BaMg2AgSi [I4mm], +3% biaxial strain in the (001) plane | r²SCAN (remark: doubtful: the average over energy may be far from the value at the Fermi level itself, and can even change the other way) | D(E) averaged from about 0.2 eV below to about 0.2 eV above E_F 0.428 states/eV per atom
Mg3Zr4Al [P4/mmm] | WC | D(E) averaged from about 0.2 eV below to about 0.2 eV above E_F 0.792 states/eV per atom
Au2CdZn [P4/mmm], started as Cmmm | GGA-PBEsol | D(E) averaged from about 0.2 eV below to about 0.2 eV above E_F 0.231 states/eV per atom
Ti2ReSe2Te4 [P3m1] | DFT-LDA | D(E) averaged from about 0.2 eV below to about 0.2 eV above E_F 0.762 states/eV per atom | largest single-site spin moment (m_max) 0.000 Bohr magnetons
Ir3Al [I4/mcm], 5 GPa | GGA-PBEsol | D(E) averaged from about 0.2 eV below to about 0.2 eV above E_F 0.761 states/eV per atom
SrLi2Pd [Cmcm] | DFT-LDA | D(E) averaged from about 0.2 eV below to about 0.2 eV above E_F 0.378 states/eV per atom
VRuIrSi3 [Pmm2] | r2SCAN+rVV10 | D(E) averaged from about 0.2 eV below to about 0.2 eV above E_F 0.577 states/eV per atom
B2 InY | GGA-PBEsol | D(E) averaged from about 0.2 eV below to about 0.2 eV above E_F 0.491 states/eV per atom | ⟨v_F⟩ 4.135 10⁵ m/s | Hill-averaged shear modulus G_H 23.56 GPa | E_Hill 63.05 GPa | c11 73.66 GPa | c12 60.45 GPa
Nb2AlC MAX phase [P63/mmc] | r²SCAN | D(E) averaged from about 0.2 eV below to about 0.2 eV above E_F 0.373 states/eV per atom | Hill-averaged shear modulus G_H 118.5 GPa | E_Hill 292.2 GPa | c11 321.1 GPa | c12 106.3 GPa | c13 119.4 GPa [measured: shear modulus = 117 GPa, Young's modulus = 294 GPa (ceramic)]
CoPd2PtSe6 [R-3] | HISS | D(E) averaged from about 0.2 eV below to about 0.2 eV above E_F 0.343 states/eV per atom
MnFePtNi5 [Amm2] | SCAN+rVV10 | D(E) averaged from about 0.2 eV below to about 0.2 eV above E_F 0.425 states/eV per atom | spin polarisation near the Fermi level -32.46 % | largest single-site spin moment (m_max) 3.683 Bohr magnetons
CrCu4 [I4/m] | PBEsol+SOC | D(E) averaged from about 0.2 eV below to about 0.2 eV above E_F 0.560 states/eV per atom | largest single-site spin moment (m_max) 3.008 Bohr magnetons | maximum absolute local orbital moment 0.023 Bohr magnetons
WAl2 [P6422], 4 GPa | HSE | D(E) averaged from about 0.2 eV below to about 0.2 eV above E_F 0.534 states/eV per atom
BaNiPdP4 [I-4m2], [100] axis strained by -1.5%, remaining dimensions unchanged | r2SCAN+rVV10 | D(E) averaged from about 0.2 eV below to about 0.2 eV above E_F 0.334 states/eV per atom | E_strained − E_unstrained 1.253 meV/atom | uniaxial stress (tension positive) -1.600 GPa
Pd3Co [P63/mmc], ε_biax = -0.75% in the (0001) plane | mBEEF | D(E) averaged from about 0.2 eV below to about 0.2 eV above E_F 1.010 states/eV per atom | spin polarisation near the Fermi level -72.42 % | largest single-site spin moment (m_max) 2.268 Bohr magnetons [measured: unstrained Pd3Co (phase not stated): ordered moment = 2 μB (for Co, neutron diffraction)]
TiCu6Al [Pmm2] | DFT-LDA | D(E) averaged from about 0.2 eV below to about 0.2 eV above E_F 0.469 states/eV per atom